DFT results

When KRbNiO2 (Cmcm) is calculated with HSE06, the net magnetic moment μ is 0.4 μB/atom.
When ScPdZnAl (F-43m) is calculated with PBEsol (remark: doubtful: it includes the strain energy of another functional's geometry), the formation energy per atom is -0.7 eV atom⁻¹.
We ran PBEsol on ZnLa2O4 (I4/mmm) (remark: doubtful) and found that its hole effective mass (harmonic mean over directions) is 0.671 mₑ.
We ran PBE on a two-dimensional structure of Al2SeS (remark: doubtful) and found that its VBM depth below vacuum is 5.1 eV.
When the neutral Co vacancy (V_Co) in BeCo2O3 (Imm2) (30-atom cell, μi = μi(pure element)) is calculated with PBE (remark: doubtful), the E_form is 0.6 eV.
We ran PBEsol+D3(BJ) on Al substituting for Mg (site 2 of 3) in MgSnO2 (Pm) (1 in 6) (remark: doubtful: it includes the strain energy of another functional's geometry) and found that its substitutional energy is 0.8 eV.
We ran PBE on MgGeN2 (R-3m) and found that its a is 2.992 Å and its c is 15.03 Å.
We ran r²SCAN on SnSi5 (P3m1) and found that its volume per atom is 22 Å³ per atom.